DFT results

When HfZr2O (space group Cmmm) is calculated with r²SCAN, the N(E) within ~0.2 eV of E_F is 0.391 states/eV per atom, the ⟨v_F⟩ is 4.822 10⁵ m/s, the direction-averaged Drude plasma frequency is 4.039 eV and the directionally averaged resistivity–mean free path product is 17.09 10⁻¹⁶ Ω m².
We ran HSE06 on gray tin (elemental tin) (pressure: 1 GPa) and found that its N(E) within ~0.2 eV of E_F is 0.008 states/eV per atom.
We ran HSE12 on Ni3Al2Si (space group P4/mmm) and found that its N(E) within ~0.2 eV of E_F is 0.225 states/eV per atom.
We ran SCAN+rVV10 on Al3ZnLa2 (space group R-3m) (in the unit cell of Sc2ZnAl3) and found that its N(E) within ~0.2 eV of E_F is 0.368 states/eV per atom.
We ran LDA on MoCr3W2 (space group Amm2) and found that its N(E) within ~0.2 eV of E_F is 0.688 states/eV per atom.
When Ga2Al2AsBi3 (space group P3m1) (in the unit cell of Ga2Al2AsSb3) is calculated with SCAN+rVV10, the N(E) within ~0.2 eV of E_F is 0.064 states/eV per atom.
We ran r2SCAN+rVV10 on VTaGe (space group P-62m) and found that its N(E) within ~0.2 eV of E_F is 0.244 states/eV per atom, its near-E_F spin polarization is -23.72 %, its largest single-site spin moment (m_max) is 1.336 Bohr magnetons and its energy relative to the P4/nmm phase is 1.07 meV per atom.
When TaSnTiS6 (space group P3m1) is calculated with optPBE-vdW, the N(E) within ~0.2 eV of E_F is 0.331 states/eV per atom.